First-principles data

We ran TASK on r2SCAN geometries on ZnTe (F-43m) with In on 6.25% of the Zn sites (1.1×10²¹ cm⁻³) (periodic array of neutral dopants, at the undoped r2SCAN+rVV10 lattice, no spin-orbit coupling) (remark: not checked against measurements) and found that its calculated mean energy of the majority-spin In s level in the gap above the valence band edge is 1.93 eV, its calculated E_min − E_VBM of the majority-spin In s in-gap band is 1.72 eV, its calculated upper edge of the majority-spin In s in-gap level relative to the VBM is 2.00 eV, its occupation of the majority-spin In s level in the band gap is 100 % and its In-projected weight of the majority-spin In s level within the bandgap is 28 %.